{"compound": "Al4 As2 Ga1 In1 P4", "space_group": "No. 5", "method": "PET-OMAD-S (machine-learned potential)", "Hill shear modulus [GPa]": 37.78, "Young's modulus E in the Hill approximation [GPa]": 96.93, "highest Gamma-point phonon wavenumber of the calculated cell [cm^-1]": 417.8, "energy of mixing ΔE_mix (reference states: GaAl2P2As and InAl2P2As, both in space group Imm2) [meV atom⁻¹]": 0.994, "Poisson's ratio (Hill)": 0.283, "HV (empirical estimate) [GPa]": 5.705}
{"compound": "NbTi3O8", "space_group": "Cmmm", "system": "neutral H interstitial, 24-atom cell, from the pure elements", "method": "PBEsol", "formation enthalpy [eV]": 0.50}
{"compound": "ScCu2N2I", "space_group": "P-6m2", "system": "(11-20) surface, 4.8 Å film", "method": "r2SCAN", "surface formation energy [J/m2]": 0.60}
{"compound": "rock-salt TaC", "system": "nitrogen at the carbon position (N_C), 1-in-16 replacement", "method": "PBE", "remark": "doubtful: it includes the strain energy of another functional's geometry", "ΔE_sub [eV]": -0.77}